DFT results

Compound; Space group; Case; Functional; Remark; Formation energy [eV]
SnSi8C; P1; neutral silicon-site vacancy (V_Si) (site 7 of 8), 30-atom cell, from the pure elements; hybrid DFT (HSE06); doubtful: it includes the strain energy of another functional's geometry; 3.73
Ba5Sn2Bi; I4/mcm; neutral Sn vacancy, 32-atom cell, from the pure elements; DFT (LDA); doubtful: it includes the strain energy of another functional's geometry; 2.89
ScIr2In; Fm-3m; neutral Sc-on-In antisite, 32-atom cell, from the pure elements; DFT (r2SCAN); -; -1.62
W2MoAl3N6; P3m1; neutral tungsten-site vacancy (V_W) (site 1 of 2), 48-atom cell, from the pure elements; DFT (r2SCAN); doubtful: the cells may differ in a second way, such as a distortion that only some of them made, so their differences needn't come from the stated change; 1.79
ScHfN2; P6_3/mmc; neutral boron interstitial defect (B_i), 32-atom cell, from the pure elements; DFT (r2SCAN); -; 3.79
TiPt6In; P4/mmm; neutral titanium-site vacancy (V_Ti), 32-atom cell, from the pure elements; DFT-PBEsol; -; 4.76
Hf2Ti2CN3; R3m; neutral hafnium antisite on the titanium site (Hf_Ti) (next to 6 N), 32-atom cell, from the pure elements; PET-OMat-S (machine-learned potential); -; -0.17
MgZn6Se7; R3m; neutral zinc-site vacancy (V_Zn) (site 3 of 6), 42-atom cell, from the pure elements; PBEsol+D3(BJ); doubtful: it includes the strain energy of another functional's geometry; 3.57